First-principles data

fcc Ir Σ3 [11̄0] ATGB with (552)/(112) planes by PBEsol + Landauer transport (remark: the same calculation in r2SCAN missed its lab check) => specific resistance 0.235 fΩ m², mean probability of electron backscattering into the (552) grain for incidence from that grain 31.7 %, mean probability of electron backscattering into the (112) grain for incidence from that grain 32.3 %, Landauer conductance per unit cross-sectional area 1.363 ×10¹⁵ S/m²